* non-crystalline In–Ga–Zn oxide with [In]:[Ga]:[Zn] = 3:2:1, In atom (bonded to 5 O; 3.47 Å from the defect) at interstitial H (charge -1; as H on metal; nearest metals In at 1.8 Å, Ga at 2.5 Å, Zn at 2.7 Å, In at 3.0 Å and Ga at 3.1 Å): HSE06 on r²SCAN geometries (remark: such values missed their lab check, which had only other elements; a learned potential made the glass; usually not the lowest form at this charge) QCC C_Q for In-115 272 MHz
* amorphous indium gallium oxide with an atomic In:Ga ratio of 1:5, In atom (bonded to 6 O; 3.42 Å from the defect) (the higher in coupling of 2 such) at interstitial H (charge -1; as H on metal; nearest metals Ga at 1.6 Å, Ga at 2.9 Å, In at 3.4 Å, In at 3.4 Å and Ga at 3.5 Å): r2SCAN (remark: such values missed their lab check, which had only other elements; a learned potential made the glass; usually not the lowest form at this charge; the sign means little, as η is near 1) QCC C_Q for In-115 -156 MHz, EFG tensor asymmetry 0.99
* amorphous InGaZnO4 (cooled at 270 K/ps), In atom (bonded to 5 O; 2.60 Å from the defect) at interstitial H (charge +1; as a hydroxyl; nearest metals Zn at 2.6 Å, In at 2.6 Å, In at 2.7 Å, Zn at 2.9 Å and Ga at 3.2 Å): HSE06 on r²SCAN geometries (remark: such values missed their lab check, which had only other elements; a learned potential made the glass; includes a lasting rearrangement of the glass; the sign means little, as η is near 1) QCC C_Q for In-115 116 MHz
* amorphous In-Ga oxide (In:Ga = 3:1), In atom (bonded to 6 O at 2.12 to 2.19 Å), defect-free, quenched sample 8: r²SCAN with semicore states (remark: such values missed their lab check, which had only other elements; a learned potential made the glass; the sign means little, as η is near 1) QCC C_Q for In-115 87 MHz
* non-crystalline In–Ga–Zn oxide with [In]:[Ga]:[Zn] = 2:1:2, In atom (with a share of the trapped electrons; neighbours O at 2.09, 2.12, 2.19 and 2.22 Å; nearest metal In at 2.87 Å; 4.29 Å from the defect) at interstitial H (charge -1; as a hydroxyl; nearest metals Zn at 2.5 Å, In at 2.8 Å, In at 3.0 Å, In at 3.1 Å and Zn at 3.2 Å): LAK on r²SCAN geometries (remark: such values missed their lab check, which had only other elements; a learned potential made the glass; metals trap two of the electrons, and in HSE06 such forms are almost never as stable as charge +1) QCC C_Q for In-115 128 MHz, EFG tensor asymmetry 0.37
* amorphous indium gallium oxide with an atomic In:Ga ratio of 1:1, In atom (bonded to 5 O; 3.27 Å from the defect) at an O vacancy holding one H (charge -1; as H on metal; the missing O was bonded to 3 In and 1 Ga; nearest metals Ga at 1.7 Å, In at 2.0 Å, In at 2.4 Å, In at 2.7 Å and In at 2.9 Å): r2SCAN (remark: such values missed their lab check, which had only other elements; a learned potential made the glass; the structure isn't a minimum in HSE06; it may ionize in a larger cell; metals trap two of the electrons, and in HSE06 such forms are almost never as stable as charge +1; the sign means little, as η is near 1) QCC C_Q for In-115 194 MHz, EFG tensor asymmetry 0.96
* amorphous In-Ga-Zn oxide (In:Ga:Zn = 1:1:2), In atom (bonded to 5 O; 3.97 Å from the defect) at an O vacancy holding one H (charge -1; as H on metal; the missing O was bonded to 1 In, 1 Ga and 2 Zn; nearest metals In at 2.0 Å, Zn at 2.0 Å, Zn at 2.1 Å, Ga at 2.2 Å and Zn at 3.4 Å): LAK on r²SCAN geometries (remark: such values missed their lab check, which had only other elements; a learned potential made the glass; metals trap two of the electrons, and in HSE06 such forms are almost never as stable as charge +1; the sign means little, as η is near 1) QCC C_Q for In-115 -158 MHz
* non-crystalline In–Ga–Zn oxide with [In]:[Ga]:[Zn] = 4:1:1, In atom (bonded to 5 O; 3.44 Å from the defect) at an O vacancy with one H 3.5 Å away (charge -1; as H on metal; the missing O was bonded to 2 In and 1 Ga; the metals nearest to the vacant site are In at 1.7 Å, In at 1.8 Å, In at 2.1 Å, In at 3.0 Å and In at 3.6 Å): HSE06 on r²SCAN geometries (remark: such values missed their lab check, which had only other elements; a learned potential made the glass; it may ionize in a larger cell; metals trap two of the electrons, and in HSE06 such forms are almost never as stable as charge +1) QCC C_Q for In-115 282 MHz
* amorphous In-Zn oxide (In:Zn = 2:1), In atom (bonded to 5 O; to 6 O without the defect; 2.38 Å from the defect) at an O vacancy (charge +2; the missing O was bonded to 4 In; nearest metals In at 2.4 Å, In at 2.4 Å, In at 2.7 Å, In at 2.9 Å and Zn at 3.6 Å): r2SCAN (remark: such values missed their lab check, which had only other elements; a learned potential made the glass) QCC C_Q for In-115 314 MHz, EFG tensor asymmetry 0.08
* amorphous indium zinc oxide with an atomic In:Zn ratio of 1:1, In atom (bonded to 4 O; 2.68 Å from the defect) at an O vacancy holding two H (charge 0; as two H on metals; the missing O was bonded to 3 In and 1 Zn; nearest metals Zn at 1.9 Å, In at 2.1 Å, In at 2.2 Å, In at 2.8 Å and In at 3.0 Å): r2SCAN (remark: such values missed their lab check, which had only other elements; a learned potential made the glass) QCC C_Q for In-115 215 MHz, EFG tensor asymmetry 0.45
* amorphous In-Zn oxide (In:Zn = 1:5), In atom (bonded to 5 O; 3.59 Å from the defect) at an O vacancy (charge 0; the missing O was bonded to 4 Zn; nearest metals Zn at 1.6 Å, Zn at 1.7 Å, Zn at 1.8 Å, Zn at 2.0 Å and Zn at 3.4 Å): r2SCAN (remark: such values missed their lab check, which had only other elements; a learned potential made the glass) QCC C_Q for In-115 -153 MHz, EFG tensor asymmetry 0.40
* non-crystalline In–Ga–Zn oxide with [In]:[Ga]:[Zn] = 2:1:3, In atom (bonded to 5 O; 3.15 Å from the defect) at an O vacancy holding two H (charge 0; as two H on metals; the missing O was bonded to 3 In and 1 Zn; nearest metals In at 2.0 Å, In at 2.1 Å, Zn at 2.5 Å, In at 2.6 Å and Zn at 3.2 Å): HSE06 on r²SCAN geometries (remark: such values missed their lab check, which had only other elements; a learned potential made the glass) QCC C_Q for In-115 197 MHz
* amorphous In-Ga oxide (In:Ga = 2:1), In atom (bonded to 6 O; to 5 O without the defect; 2.65 Å from the defect) at interstitial H (charge +1; as a hydroxyl; nearest metals In at 2.5 Å, In at 2.6 Å, In at 2.8 Å, Ga at 2.9 Å and In at 3.0 Å): LAK on r²SCAN geometries (remark: such values missed their lab check, which had only other elements; a learned potential made the glass; includes a lasting rearrangement of the glass) QCC C_Q for In-115 -209 MHz
* amorphous In-Zn oxide (In:Zn = 5:1), In atom (bonded to 5 O; 3.88 Å from the defect) at an O vacancy with one H 2.8 Å away (charge -1; as H on metal; the missing O was bonded to 2 In and 1 Zn; the metals nearest to the vacant site are In at 1.8 Å, Zn at 1.9 Å, In at 2.5 Å, Zn at 2.7 Å and In at 3.6 Å): LAK on r²SCAN geometries (remark: such values missed their lab check, which had only other elements; a learned potential made the glass; it may ionize in a larger cell; metals trap two of the electrons, and in HSE06 such forms are almost never as stable as charge +1) QCC C_Q for In-115 229 MHz
* amorphous In-Ga-Zn oxide (In:Ga:Zn = 10:1:1), In atom (bonded to 6 O; 3.91 Å from the defect) at an O vacancy with one H 2.5 Å away (charge -1; as H on metal; the missing O was bonded to 2 In and 1 Ga; the metals nearest to the vacant site are In at 1.4 Å, Ga at 1.6 Å, In at 2.2 Å, In at 3.2 Å and In at 3.5 Å): r2SCAN (remark: such values missed their lab check, which had only other elements; a learned potential made the glass; metals trap two of the electrons, and in HSE06 such forms are almost never as stable as charge +1; the sign means little, as η is near 1) QCC C_Q for In-115 -142 MHz, EFG tensor asymmetry 0.96
* amorphous indium zinc oxide with an atomic In:Zn ratio of 1:2, In atom (bonded to 6 O; 2.62 Å from the defect) at two interstitial H from a split H2 (charge 0; as one H on metal and a hydroxyl; the metals nearest to either H are Zn at 1.6 Å, Zn at 2.4 Å, Zn at 2.4 Å, Zn at 2.5 Å and In at 2.6 Å): LAK on r²SCAN geometries (remark: such values missed their lab check, which had only other elements; a learned potential made the glass; the sign means little, as η is near 1) QCC C_Q for In-115 115 MHz
* non-crystalline In–Ga–Zn oxide with [In]:[Ga]:[Zn] = 5:1:3, In atom (bonded to 5 O; 3.29 Å from the defect) at an O vacancy with one H 2.5 Å away (charge -1; as H on metal; the missing O was bonded to 2 In, 1 Ga and 1 Zn; the metals nearest to the vacant site are In at 1.8 Å, In at 1.9 Å, In at 2.7 Å, In at 3.3 Å and Ga at 3.6 Å): HSE06 on r²SCAN geometries (remark: such values missed their lab check, which had only other elements; a learned potential made the glass; it may ionize in a larger cell; metals trap two of the electrons, and in HSE06 such forms are almost never as stable as charge +1) QCC C_Q for In-115 -218 MHz
* non-crystalline In–Ga–Zn oxide with [In]:[Ga]:[Zn] = 1:4:1, In atom (bonded to 5 O at 2.07 to 2.20 Å), non-defective cell, melt-quench realization 6: r²SCAN with semicore states (remark: such values missed their lab check, which had only other elements; a learned potential made the glass) QCC C_Q for In-115 203 MHz
* amorphous In-Ga-Zn oxide (In:Ga:Zn = 2:3:1), In atom (bonded to 6 O; 3.82 Å from the defect) at interstitial H (charge -1; as a hydroxyl; nearest metals Zn at 2.4 Å, Ga at 2.6 Å, In at 2.7 Å, In at 2.8 Å and Ga at 3.0 Å): LAK on r²SCAN geometries (remark: such values missed their lab check, which had only other elements; a learned potential made the glass; it may ionize in a larger cell; metals trap two of the electrons, and in HSE06 such forms are almost never as stable as charge +1) QCC C_Q for In-115 -82 MHz
* amorphous In-Ga-Zn oxide (In:Ga:Zn = 2:1:1), In atom (bonded to 5 O; 3.99 Å from the defect) at an O vacancy holding one H (charge -1; as H on metal; the missing O was bonded to 1 Ga and 2 Zn; nearest metals Zn at 1.6 Å, Ga at 1.6 Å, Zn at 2.6 Å, Zn at 2.7 Å and Zn at 3.4 Å): LAK on r²SCAN geometries (remark: such values missed their lab check, which had only other elements; a learned potential made the glass; it may ionize in a larger cell; metals trap two of the electrons, and in HSE06 such forms are almost never as stable as charge +1) QCC C_Q for In-115 -152 MHz
* non-crystalline In–Ga–Zn oxide with [In]:[Ga]:[Zn] = 3:1:1, In atom (bonded to 5 O; 3.90 Å from the defect) at interstitial H (charge -1; as H on metal; nearest metals Zn at 1.6 Å, In at 1.9 Å, In at 3.0 Å, In at 3.4 Å and In at 3.5 Å): LAK on r²SCAN geometries (remark: such values missed their lab check, which had only other elements; a learned potential made the glass; usually not the lowest form at this charge) QCC C_Q for In-115 194 MHz
* In₂O₃ (amorphous), In atom (bonded to 5 O; to 6 O without the defect; 2.52 Å from the defect) at an O vacancy (charge +2; the missing O was bonded to 4 In; nearest metals In at 2.5 Å, In at 2.5 Å, In at 2.5 Å, In at 2.7 Å and In at 3.5 Å): HSE06 on r²SCAN geometries (remark: such values missed their lab check, which had only other elements; a learned potential made the glass) QCC C_Q for In-115 -290 MHz
* amorphous In-Ga oxide (In:Ga = 1:2), In atom (bonded to 6 O at 2.09 to 2.30 Å), defect-free, quenched sample 6: LAK on r²SCAN geometries (remark: such values missed their lab check, which had only other elements; a learned potential made the glass) QCC C_Q for In-115 108 MHz
* non-crystalline In–Ga–Zn oxide with [In]:[Ga]:[Zn] = 5:1:6, In atom (bonded to 6 O at 2.03 to 2.52 Å), non-defective cell, melt-quench realization 7: r²SCAN with semicore states (remark: such values missed their lab check, which had only other elements; a learned potential made the glass) QCC C_Q for In-115 228 MHz